[HSE03] MoTe2, sheet: calculated direct band gap = 1.384 eV
[r²SCAN+rVV10] InGaAlN3 (#8): calculated direct band gap = 1.526 eV